DFT results

r²SCAN run on diamond (carbon), N_C–Ge_C, defect charge of +1 (remark: such values missed their lab check; one k-point can split like atoms by about 0.3 eV) finished: ΔEB(C 1s) relative to the perfect crystal (initial state, mean of 3 atoms 1.9 Å from the defect centre) = 2.25 eV, ΔEB(C 1s) relative to the perfect crystal (initial state, mean of 3 atoms 2.2 Å from the defect centre) = -0.07 eV, ΔEB(C 1s) relative to the perfect crystal (initial state, mean of 6 atoms 2.6 Å from the defect centre) = 1.07 eV, ΔEB(C 1s) relative to the perfect crystal (initial state, mean of 3 atoms 3.1 Å from the defect centre) = 0.86 eV
r²SCAN run on 4H-carborundum, Ag_i, 4H, q = +1 (remark: such values missed their lab check) finished: ΔEB(C 1s) relative to the perfect crystal (initial state, mean of 3 atoms 2.1 Å from the defect centre) = 0.99 eV, ΔEB(C 1s) relative to the perfect crystal (initial state, mean of 3 atoms 2.5 Å from the defect centre) = 0.73 eV, ΔEB(C 1s) relative to the perfect crystal (initial state, mean of 3 atoms 3.7 Å from the defect centre) = 0.41 eV